First-principles data

compound  case  theory  remark  log10(s_r) at 300 °C, with s_r the reactive sticking coefficient without blocking by the layer
reaction Ru(CH2CHCHCH2)(PhEt)* → Ru(CH2CHCHCH)(PhEt)* + H* on Ru(10-15) precovered with 5.9 CO per nm²  1.69 nm² cell, PhEt: ethylbenzene  harmonic transition-state theory on rev-vdW-DF2  this method missed its lab check on clean surfaces' barriers; any barrier to entering the layer is left out; may be too fast, as any rise to the separated fragments isn't counted  0.0
the reaction Rh(EtCp)(cod)* → Rh(cyclo[CH2CH2CHCHCH2CHCHCH])(EtCp)* + H* on Rh(111) precovered with 10.2 H per nm²  1.57 nm² cell, cod: 1,5-cyclooctadiene  harmonic transition-state theory on RPBE//rev-vdW-DF2  any barrier to entering the layer is left out; may be too fast, as any rise to the separated fragments isn't counted  -15.6
Zn(C2H5)2* dissociation to Zn(C2H5)* + C2H5* on Mo(110) with 2.3 acac/nm² preadsorbed  1.75 nm² cell, acac: acetylacetonate  harmonic transition-state theory on optB88-vdW//rev-vdW-DF2  the same calculation in rev-vdW-DF2 missed its lab check on clean surfaces' barriers; the layer has a lower arrangement that the search missed; may be too fast, as any rise to the separated fragments isn't counted  0.0
reaction Ir(EtCp)(chd)* → Ir(EtCp)* + chd* on Ir(111) precovered with 7.4 O per nm²  1.61 nm² cell, chd: 1,3-cyclohexadiene  harmonic transition-state theory on rev-vdW-DF2  this method missed its lab check on clean surfaces' barriers; any barrier to entering the layer is left out; DFT didn't follow the whole path; may be too fast, as any rise to the separated fragments isn't counted  -6.1